{"compound": "K2GeCl4F2", "space_group": "C2/m, #12", "method": "HSE06 hybrid DFT", "computed minimum direct band gap [eV]": 4.56, "computed band gap including spin-orbit coupling [eV]": 4.56}
{"compound": "Nb-Ru compound Nb3Ru", "space_group": "Cmcm, #63", "method": "r2SCAN meta-GGA", "nearest-neighbour bond length d(Nb–Ru) [Å]": 2.78, "nearest-neighbour spacing d(Nb–Nb) [Å]": 2.79}
{"compound": "Ta4GeC2Sb", "space_group": "P-6m2", "system": "121Sb Mössbauer spectrum", "method": "r2SCAN meta-GGA", "δIS (Sb, rel. to InSb) [mm/s]": 1.05, "quadrupole coupling eQV_zz at the Sb site [mm/s]": 4.01, "principal EFG component Vzz at the Sb site [×10²¹ V/m²]": -9.16, "asymmetry parameter η of the Sb EFG tensor": 0.00}
{"compound": "Y3Sb2P", "space_group": "P-3m1", "method": "r2SCAN+rVV10", "density of states at the Fermi level with spin-orbit coupling [per eV per atom]": 0.13}
{"compound": "lithium indium rhodium oxide Li3InRh2O6", "space_group": "C2/m, #12", "method": "r2SCAN meta-GGA", "heat of formation [eV/atom]": -1.59}
{"compound": "Sr-In-Sn compound Sr5In5Sn", "space_group": "P-6m2, #187", "method": "r2SCAN meta-GGA", "remark": "metallic, and in good metals electrons carry most of the heat", "Pugh's ratio B/G": 2.11, "speed of sound (longitudinal) [km s⁻¹]": 3.28, "vt [km s⁻¹]": 1.77, "Debye velocity [km s⁻¹]": 1.97, "Debye temperature (ΘD) [K]": 183, "κL,min [W/mK]": 0.37}
{"compound": "mercury protactinium tin iodide HgPaSnI6", "space_group": "P-31c, #163", "method": "r2SCAN+rVV10", "heat of formation [eV/atom]": -0.74}
{"compound": "Mg2SnGeN4", "space_group": "Pmn21", "system": "119Sn Mössbauer spectrum", "method": "r2SCAN meta-GGA", "δ(Sn) relative to CaSnO3 or SnO2 [mm/s]": 0.93, "quadrupole splitting ΔEQ of Sn [mm/s]": -0.35, "principal EFG component Vzz at the Sn site [×10²¹ V/m²]": 4.16, "asymmetry parameter η of the Sn EFG tensor": 0.30}